First-principles data

Task: estimate the PBEsol on HSE06 geometries result for the Zrᵢ defect in c-Si (charge +2, spin 1, about C3v symmetry, nucleus: Si with 4 Si at 2.32 to 2.46 Å and 1 Zr at 2.57 Å, 2.57 Å from the atom with the most spin).
Answer: net unpaired spin inside the atomic Voronoi polyhedron 0.065 electrons